First-principles data

crystal & space group & system & functional & remark & result \\
\hline
KFeO$_3$ & Pm$\bar{3}$m & - & r2SCAN+SOC & - & electronic DOS in a window of about ±0.2 eV centered on the Fermi energy 0.313 states/eV per atom; largest on-site spin moment 3.019 μ_B; maximum magnitude of the site-projected orbital moment 0.008 μ_B \\
Ti$_3$Mo$_5$ & P4/mmm & +2.4% biaxial strain in the (110) plane & mBEEF & - & electronic DOS in a window of about ±0.2 eV centered on the Fermi energy 1.054 states/eV per atom \\
ZrPdAuIn & F$\bar{4}$3m & +2% biaxial strain in the (111) plane, other dimensions held & HSE06 & - & electronic DOS in a window of about ±0.2 eV centered on the Fermi energy 0.335 states/eV per atom; mean Fermi velocity ⟨v$_F$⟩ 7.618 10⁵ m/s \\
TaVW$_6$ & Cmmm & - & r2SCAN+rVV10 & doubtful & electronic DOS in a window of about ±0.2 eV centered on the Fermi energy 0.303 states/eV per atom \\
MnFe3PtNi3 & Cm & - & HSE06 & not the ground state & electronic DOS in a window of about ±0.2 eV centered on the Fermi energy 0.358 states/eV per atom; spin polarization near the Fermi level -45.51 %; largest on-site spin moment 3.869 μ_B \\
La4PtSe3 & Cmmm & -1% uniaxial strain along [010] & PBEsol & - & electronic DOS in a window of about ±0.2 eV centered on the Fermi energy 0.675 states/eV per atom; E$_{strained}$ − E$_{unstrained}$ 1.069 meV per atom; uniaxial stress (tension positive) -1.211 GPa \\
IrCo5Ni4 & P3m1 & at 7.5 GPa & r2SCAN-L & - & electronic DOS in a window of about ±0.2 eV centered on the Fermi energy 1.011 states/eV per atom; spin polarization near the Fermi level -52.86 %; largest on-site spin moment 1.778 μ_B \\
Ti$_3$Sn & Pm$\bar{3}$m & -1.6% biaxial strain in the (001) plane & r2SCAN & doubtful: the average over energy may be far from the value at the Fermi level itself, and can even change the other way & electronic DOS in a window of about ±0.2 eV centered on the Fermi energy 1.210 states/eV per atom \\
MoRu & R$\bar{3}$m & - & r2SCAN & - & electronic DOS in a window of about ±0.2 eV centered on the Fermi energy 0.980 states/eV per atom; mean Fermi velocity ⟨v$_F$⟩ 5.694 10⁵ m/s \\
Ag6Si & P4/mmm & - & BEEF-vdW & - & electronic DOS in a window of about ±0.2 eV centered on the Fermi energy 0.325 states/eV per atom \\
PtAuO$_2$ & P2/m & - & PBEsol & - & electronic DOS in a window of about ±0.2 eV centered on the Fermi energy 0.409 states/eV per atom; Voigt–Reuss–Hill shear modulus 29.25 GPa; Young's modulus E in the Hill approximation 78.72 GPa; ν (Hill average) 0.346; polycrystalline longitudinal sound velocity 3.137 km s⁻¹; shear sound speed (polycrystalline) 1.524 km s⁻¹ \\
Ni4Zn3 & I4/mmm & - & BEEF-vdW & - & electronic DOS in a window of about ±0.2 eV centered on the Fermi energy 0.913 states/eV per atom \\